Computed values

compound	space group	system	functional	result
Ba2MgAs2	Cmc21	holes	HSE06 + SOC	Seebeck coefficient at 900 K (doping 1e+18 per cm³) 644 μV/K; Seebeck coefficient at 900 K (doping 1e+19 per cm³) 447 μV/K; Seebeck coefficient at 900 K (doping 1e+20 per cm³) 259 μV/K; Seebeck coefficient at 900 K (doping 1e+21 per cm³) 105 μV/K
Mg2Al2Se5	P-3m1	holes	r²SCAN + SOC	Seebeck coefficient at 300 K (doping 1e+18 per cm³) 467 μV/K; Seebeck coefficient at 300 K (doping 1e+19 per cm³) 270 μV/K; Seebeck coefficient at 300 K (doping 1e+20 per cm³) 98 μV/K; Seebeck coefficient at 300 K (doping 1e+21 per cm³) 64 μV/K